DFT results

PBE gives Ga₃AlAs₂P₂ (Cmm2) a mixing energy relative to AlGa₃P₄ and AlGa₃As₄ in the P-43m structure of 7.991 meV/atom.